First-principles data

Ta₆Mo₅Mn [Immm, no. 71], (011) surface plane, outermost layer half a plane of Mn, subsurface Ta by r²SCAN -> local magnetic moment of the topmost Mn atoms 4.01 Bohr magnetons
Eu2W3O12 [C2/c], (010) surface, ending in 4 O over 2 O by r²SCAN -> local magnetic moment of the topmost Eu atoms 5.95 Bohr magnetons
Fe₂Ni [Cmcm, no. 63], (131) surface plane, outermost layer Fe₂Ni, subsurface Fe₂Ni by r²SCAN -> local magnetic moment of the topmost Fe atoms 3.10 Bohr magnetons, local magnetic moment of the topmost Ni atoms 0.92 Bohr magnetons
CaFeF5 [P21/c], (10-4) surface, ending in half a plane of F over half a plane of CaFeF, half a plane of F and 2 F by r2SCAN+U -> local magnetic moment of the topmost Fe atoms 3.98 Bohr magnetons
MgCr₂O₄ [Fd3̄m, no. 227], (100) surface plane, outermost layer half a plane of Cr, subsurface 2 O by r2SCAN+U -> local magnetic moment of the topmost Cr atoms 2.05 Bohr magnetons
zeta phase FeZn₁₃, (110) surface plane, outermost layer Zn, subsurface 2 Zn by r²SCAN -> local magnetic moment of the topmost Fe atoms 2.18 Bohr magnetons
EuC2 [I4/mmm], (101) surface, ending in half a plane of Eu over C by r²SCAN -> local magnetic moment of the topmost Eu atoms 6.66 Bohr magnetons
double perovskite Ba₂CoWO₆, (110) surface plane, outermost layer 2 O, subsurface Ba₂CoWO₂ by r2SCAN+U -> local magnetic moment of the topmost Co atoms 2.46 Bohr magnetons